Q: What does DFT (r2SCAN) give for Ca₂YIn₉ [P4/mmm]?
A: The C_abs/V of a small sphere in water (400–700 nm) is 12 μm²/μm³ and the C_abs/V of a small sphere in water (700–1350 nm) is 2.3 μm²/μm³.